TiNbCo6 [P4/mmm, tetragonal] | revTPSS | density of states within about 0.4 eV of the Fermi level: 1.141 states/eV per atom
Sc2AlCu [P4/mmm, tetragonal] | GGA-PBEsol | density of states within about 0.4 eV of the Fermi level: 0.817 states/eV per atom
Fe5Rh2Pd3 [P4/mmm, tetragonal] | r²SCAN+rVV10 | density of states within about 0.4 eV of the Fermi level: 0.771 states/eV per atom | spin polarisation near the Fermi level: -56.74 % | largest spin moment on one atom: 3.305 μB
Ba4BiSb [I4mm, tetragonal] | GGA-PBEsol | density of states within about 0.4 eV of the Fermi level: 0.638 states/eV per atom
Mo3ReSe8 [Pmm2, orthorhombic], Bi_Mo defect (site 1 of 3), 1/6 substitution | PBE+D3(BJ) | density of states within about 0.4 eV of the Fermi level: 0.503 states/eV per atom
PtHg2GaPb2 [R-3m] | r²SCAN | density of states within about 0.4 eV of the Fermi level: 0.353 states/eV per atom
RbAgF3 [I4/mcm, tetragonal] | AM05 | density of states within about 0.4 eV of the Fermi level: 0.260 states/eV per atom
NbTiS4 [P-6m2, hexagonal], V_Ti^× defect, supercell size: 24 atoms | PBE+D3(BJ) | density of states within about 0.4 eV of the Fermi level: 0.596 states/eV per atom